F-modified monolayer MoS2 (1.4 F/nm²), recoil ejection of SF2 from the surface, single trajectory, recoil energy 2.554 eV, whole SF2 group kicked along the outward surface normal, 3 S–Mo bonds to the surface, group's S atom 1.35 Å below the topmost atom, 1.40 nm² cell, 0 K; r²SCAN molecular dynamics (remark: may be off, as the trajectory didn't conserve energy well); force pulling the SF2 back (at 24.39 fs): 3.96 eV/Å; force pulling the SF2 back (at 83.23 fs): -0.47 eV/Å; force pulling the SF2 back (at 151.88 fs): -0.29 eV/Å; force pulling the SF2 back (at 204.19 fs): -0.05 eV/Å